DFT results

When cubic Nb₈AlCo₃Mo₄ (Pm3̄m, no. 221) is calculated with MACE-MPA-0 (machine-learned potential), the bulk modulus is 205 GPa.
We ran r2SCAN+D3(BJ) on AgCu3Zn4 (P4/mmm) and found that its energy of formation is -0.1 eV per atom.
We ran PET-OMat-S (machine-learned potential) on trigonal Al₃NP₂ (P3m1, no. 156) and found that its bulk modulus is 95 GPa.
We ran PBEsol+U on rhombohedral RbCrSe₂ (R3̄m, no. 166) (moments alternating up-down-up-down) and found that its net moment is 0.0 μB per atom.